- MnHgS2 in P3m1, on the lattice of CdHgS2: DFT-PBEsol density of states within about 0.4 eV of the Fermi level 0.076 states/eV per atom, spin polarisation near the Fermi level 48.21 %, largest spin moment on one atom 4.359 μB